First-principles data

| Formula | Space group | System | Theory | Remark | Result |
|---|---|---|---|---|---|
| MgZn3Se4 | P-43m, #215 | interstitial Si, an ordered alloy | HSE06 | the guest may have taken a host atom's site | dNN(Si–Se) at q = +4 2.29 angstrom |
| Zr–O scission reaction between HCl and a water-solvated zirconium silicate cluster (ZrF3-OSi(OH)3) | - | 3 further explicit waters, etchant at 1 mol/L, its parts already together, a path on which the metal first binds the new group | LC-ωPBE-D3(BJ)/SMD//B3LYP-D4 | this method missed its lab check; in ωB97M-V/SMD it lies below a neighboring minimum, so is no barrier from that side; includes the metal's uptake of water; the metal may hold too few waters; forms with a further bridge, which can be much lower, were left out | relative Gibbs energy of TS2 (hydrogen transfer, 25 °C, separated reactants as zero) -62.5 kJ/mol |
| missing O atom with S added, near the boundary of amorphous HfO2 on amorphous In2O3 | - | 1.0 Å into the amorphous HfO2 from interface 1 | TASK | one site in one model; shallow levels aren't counted; includes a wider rearrangement of the stack; a more oxidized form may be more stable; a charge that is stable in HSE06 wasn't tried in r2SCAN; its depth differs with its charge | energetically favored charge state with the Fermi level at the top of the valence band of amorphous In2O3 6 e |
| amorphous In-Ga mixed oxide with a molar In-to-Ga ratio of 2:1 | - | Ga atom (bonded to 5 O; 3.54 Å from the defect) at an O vacancy holding one H (charge -1; as H on metal; the missing O was bonded to 3 In and 1 Ga; nearest metals In at 1.9 Å, Ga at 2.1 Å, In at 2.1 Å, In at 2.6 Å and In at 3.3 Å) | r²SCAN | not checked against measurements; a learned potential made the glass; the structure isn't a minimum in HSE06; it may ionize in a larger cell; metals trap two of the electrons, and in HSE06 such forms are almost never as stable as charge +1; without the cell's charged background, about 0.2 eV higher per unit of positive charge; with the core hole its sign may differ | initial-state Ga 1s core-level binding energy shift relative to the Ga average in the defect-free film -0.40 eV; initial-state gallium 1s core-electron binding energy minus that of the same atom without the defect -0.18 eV |
| FeAl | Pm-3m | (100) surface, 17.0 Å slab, cut between atomic planes 1.42 Å apart, with Fe outermost on one side and Al on the other, reconstructed in a cell of 5.68 × 5.68 Å, on the side cut with Fe outermost, for the Al atom 1.41 Å below the outermost atom | r²SCAN | a lower, probably false magnetic state was set aside | partial charge from Bader analysis 1.83 e; minimum Al-Fe distance 2.448 angstrom |
| gaseous Zr(OMe)4(NHMe2) | - | name: (dimethylamine)tetramethoxozirconium | binary-encounter-Bethe (BEB) theory on G0W0 levels//ωB97X-D3(BJ) | not checked against measurements | electron-impact ionisation rate coefficient for Maxwellian electrons at kT = 2 eV 8.4e-16 m³/s; electron-impact ionisation rate coefficient for Maxwellian electrons at kT = 3 eV 6.7e-15 m³/s; electron-impact ionisation rate coefficient for Maxwellian electrons at kT = 5 eV 4.3e-14 m³/s; electron-impact ionisation rate coefficient for Maxwellian electrons at kT = 10 eV 2.3e-13 m³/s |
| aqueous oxidation of the Si-Si bond of SiH(OSiH3)(SiH3)-SiH3 (a cluster model of silicon's native oxide) by H2O2 with F⁻ | - | 3 further explicit waters, etchant at 1 mol/L, its parts already together, multistep oxidation | r2SCAN-D4/SMD//B3LYP-D4 | this method missed its lab check | maximum Gibbs energy rise from the reactants or any minimum to a later transition state at 25 °C 44.4 kJ/mol; log10 of the Eyring rate constant per bond (s⁻¹) at 25 °C and 1 M preassociated etchant 5.0 |
| Ag(111) surface, no adsorbates or surface termination groups | - | reaction TiCl4 → TiCl3* + Cl* (dissociative adsorption), 1.15 nm² cell | RPBE//r2SCAN+rVV10 | not checked against measurements | E_ads before reaction (negative = bound) 0.53 eV; reaction energy ΔE, separated reactants → product 1.18 eV |
| C out-diffusion at the stepped Ru(10-15) surface | - | 1.0 C atoms/nm², from its most stable site 2.15 to 4.3 Å deep to that up to 2.15 Å deep | BEEF-vdW on rescaled rev-vdW-DF2 geometries | the same calculation in rev-vdW-DF2 missed its lab check | energy barrier for the entire pathway, neglecting zero-point vibrational energy 1.51 eV |
| bixbyite indium sesquioxide | Ia-3, #206 | La replacing In, C2-symmetric In site, charge +2, no free-carrier scattering, 1e20 defects/cm³ | HSE06 (partly with r2SCAN force constants) + T-matrix and Boltzmann transport | the same calculation in r2SCAN missed its lab check on dopants that give free carriers; the defect's scattering is probably a little low | kL (T = 300 K, boundary scattering length 20 nm) 3.03 W m-1 K-1; kL (T = 300 K, boundary scattering length 100 nm) 4.32 W m-1 K-1; kL (T = 300 K, boundary scattering length 1000 nm) 6.58 W m-1 K-1 |
| the reaction cyclo[CCHCHCHCH]* → cyclo[CCCHCHCH]* + H* on Rh(100) | - | - | RPBE//rev-vdW-DF2 | - | forward barrier Ea,fwd, referenced to the adsorbed reactant 0.61 eV |
| gaseous Mo(CO)2(PMe3) | - | name: dicarbonyl(trimethylphosphine)molybdenum | binary-encounter-Bethe (BEB) theory on G0W0 levels//ωB97X-D3(BJ) | not checked against measurements | σ_ion (total, electron impact, 8 eV) 0.769 Å²; σ_ion (total, electron impact, 10 eV) 2.21 Å²; σ_ion (total, electron impact, 12 eV) 3.70 Å²; σ_ion (total, electron impact, 15 eV) 6.69 Å²; σ_ion (total, electron impact, 20 eV) 12.8 Å²; σ_ion (total, electron impact, 30 eV) 21.0 Å² |
| lead zirconate titanate 50/50 | R3m, #160 | Be replacing Ti | HSE06 | - | dNN(Be–O) at q = 0 1.57 angstrom; Be displacement from the ideal lattice site, charge state 0 0.89 angstrom; dNN(Be–O) at q = -2 1.57 angstrom; Be displacement from the ideal lattice site, charge state -2 0.85 angstrom |
| elemental silicon | - | interstitial O complexed with N at a substitutional site, net spin 0 μB at charge +1 and 1 μB at charge 0 | r²SCAN | the carrier changes its orbital on the way; such barriers missed their lab check, and real ones can be far lower | classical hole-capture energy barrier from the crossing of the configuration-coordinate curves, initial charge 0 0.13 eV |
| gallium(III) nitride | - | interstitial F complexed with As replacing N, charge 0, spin 1/2, about Cs symmetry, nucleus: As with 1 F at 2.15 Å and 4 Ga at 2.30 to 2.40 Å, part of the defect and with the most spin | HSE06 | this charge is never the stable one | CQ(⁷⁵As) 255 MHz; EFG asymmetry parameter η 0.02; Voronoi atomic spin population ρ 0.383 electrons; s-orbital spin population in the atom's PAW sphere 0.006 electrons; PAW-sphere p spin population of the atom 0.246 electrons; d-projected spin magnetization within the atom's PAW sphere 0.010 electrons |
| SiH3CH3* → SiH2CH3* + H* on Ru/Si-terminated CsCl-type RuSi(110) with 14.4 Si/nm² preadsorbed | - | 0.97 nm² cell | harmonic transition-state theory on RPBE//rev-vdW-DF2 | the surface itself rearranges | log10 of the site-normalized backward rate constant in s⁻¹ at unit coverages, 300 °C 1.4 |
| surface reaction CH3CN(ads) → CH2CN(ads) + H(ads) on CoAl(110) (Al/Co termination, Al precoverage 14.3 nm⁻²) | - | 0.91 nm² cell | RPBE//rev-vdW-DF2 | not checked against measurements | reaction energy with each species adsorbed separately -0.77 eV |
| amorphous indium gallium zinc oxide with an atomic ratio of In:Ga:Zn = 3:2:1 | - | In atom (neighbours O at 2.14, 2.15, 2.17, 2.21 and 2.21 Å; H at 1.87 Å; nearest metal Ga at 3.08 Å; 1.87 Å from the defect) at an O vacancy holding one H (charge +1; as H on metal; the missing O was bonded to 2 In and 1 Ga; nearest metals In at 1.9 Å, In at 2.1 Å, Ga at 2.7 Å, Ga at 3.1 Å and Ga at 3.4 Å) | r2SCAN ΔSCF | not checked against measurements; a learned potential made the glass; without the cell's charged background, about 0.2 eV higher per unit of positive charge | ΔBE(In 3d) relative to the In mean in the defect-free film -0.13 eV |
| α-quartz SiO2(0001) with 9.7 geminal silanols per nm² after 6.3 OH per nm² were exchanged for Cl | - | one impact of a neutral 25 eV Ar atom, incident along the normal, aimed at a point 0.1 Å from the highest Si atom, on a line that passes 1.97 Å from Cl 2.7 Å above the top and 1.32 Å from H 1.7 Å above the top, slab at 0 K, depths below the host's highest atom, negative above it | r2SCAN molecular dynamics | the total energy wasn't well conserved; one trajectory, not a mean | substrate kinetic energy Ek at 1.2 fs 0.00 eV; substrate kinetic energy Ek at 7.1 fs 0.00 eV; substrate kinetic energy Ek at 13 fs 0.01 eV; substrate kinetic energy Ek at 19 fs 0.10 eV; substrate kinetic energy Ek at 25.1 fs 0.69 eV; substrate kinetic energy Ek at 31.4 fs 1.83 eV |
| RuAl/Hf0.5Zr0.5O2/RuAl capacitor (polar Pca2_1 (001) film, (110) electrodes, short-circuited) | - | 8 cation planes thick, ordered alloy, CsCl-type RuAl strained to fit the film, abrupt single-domain model, polarization counted from cubic fluorite, with 1/2 O added for each outermost cation at its top interface, polarized away from the top interface | r2SCAN+rVV10 | not checked against measurements; includes any change in the interface's reconstruction | energy relative to the stoichiometric interface (O2 reference at 0 K, uncorrected) -3.66 eV per O added |
| the gas-phase ligand exchange MoCp2Cl2 + AlH3 → MoHCpCl2 + AlH2Cp | - | - | ωB97X-D3(BJ) | - | entropy of the singlet transition state for step 2 of 2 relative to the separated reactants at 298 K and 1 bar -165.9 J/(mol K); zero-point energy contribution to the transition-state enthalpy relative to the separated reactants (singlet pathway, step 2 of 2) 13.3 kJ/mol |
| aluminium nitride | - | interstitial C, charge +1, Cs symmetry, atom: the defect's C, with 1 N and 2 Al as neighbours | r²SCAN | - | largest principal self-force constant with all other atoms frozen 74.2 eV/Å²; intermediate principal value of the onsite force-constant tensor Φii (all other atoms clamped) 20.2 eV/Å²; on-site IFC (softest axis, other atoms fixed) 7.31 eV/Å² |
| a Si dangling bond (backed by two O and one Si) near the interface of SiO2 on Si(111) | - | 1.4 Å into the amorphous SiO2 from interface 1, total charge 0, reaction: Si• + H2O → Si-OH + H | RPBE | one path at one site in one model; the bonds that change differ from those named; the released atom ends up bonded, not free; an end point may not be fully relaxed; only one step of a longer route, starting from an intermediate; not checked against measurements | reverse activation energy 0.60 eV |
| ruthenium monoaluminide | Pm-3m, #221 | interstitial C paired with Cu substituting for Ru, CsCl type structure, 108-site supercell, 4.70 Å apart, sharing 1 host neighbour, C beside 2 Al and 4 Ru | r²SCAN | not checked against measurements | E_bind (> 0 attractive, < 0 repulsive) -0.074 eV |